Q: What does r2SCAN meta-GGA give for grain-boundary Pd in fcc Cu (Σ7 twist, (111) plane) (Cu-site substitution at the loosest site, GB area per solute 1.16 nm²) (remark: this method missed its lab check)?
A: The segregation energy relative to a substitutional site in bulk Cu (negative = favorable segregation) is -0.02 eV.